Simulation summary

DFT-r2SCAN predicts that AuGaTe2 (space group I-42d, no. 122) has a mass per unit volume of 7.205 g/cc, an average nearest-neighbor distance ⟨dNN⟩ of 2.675 angstrom, a unit cell dimension a of 6.260 angstrom, a unit cell dimension c of 12.28 angstrom and a mean bond length between the Ga site and its 4 nearest neighbours of 2.657 angstrom.

DFT-PBEsol predicts that BeCdSn2Sb4 (space group I-42m, no. 121) has a theoretical energy gap of 0.00 eV.

PET-MAD-S 1.6 (machine-learned potential) predicts that Fr2MgTe2 (space group Ibam, no. 72) (remark: without LO-TO splitting) has a top zone-centre optical mode of 268 cm-1.

HSEsol predicts that K2LiSb (space group R3m) has a theoretical energy gap of 1.18 eV.

DFT-r2SCAN predicts that MoSi2-type Au2Al (space group I4/mmm) (-0.8% uniaxial strain along [110]) has a ⟨ε⊥⟩ of 0.290 %.

DFT-r2SCAN gives PtZn5 (space group P2/m, no. 10) a unit cell dimension a of 3.862 angstrom, a unit-cell parameter b of 3.716 angstrom, a unit cell dimension c of 6.149 angstrom, a mass per unit volume of 10.35 g/cc, an average nearest-neighbor distance ⟨dNN⟩ of 2.676 angstrom and an average distance d_avg from Pt to the 12 nearest atoms of 2.705 angstrom.

DFT-r2SCAN predicts that Ti2VC3 (space group P4/mmm, no. 123) has an E_f of -0.88 eV atom⁻¹.

PBE0 predicts that ordered GaP0.2As0.2Sb0.6 (space group R3m, no. 160) (uniaxially strained by +1.5% along [11-20]) has an E_strain of 1.997 meV atom⁻¹ and a uniaxial stress σ (positive in tension) of 1.598 GPa.